Calculated properties

With r²SCAN+rVV10, we obtain for an N atom (in C12H29N3Ta; bonded to 2 C and Ta) of the adsorbed product of the step Ta(NtBu)(NEt2)3 → Ta(NtBu)(NEt2)2* + NEt2* on bare TiN(100) surface (adsorption density 0.86 nm⁻²) (remark: the product may have lower forms) a shortest bond length N-C of 1.46 Å, a longest bond length N-C of 1.47 Å, a bond length N-Ta of 2.00 Å and a height above the adsorbate-free surface's top heavy atom of 3.4 Å.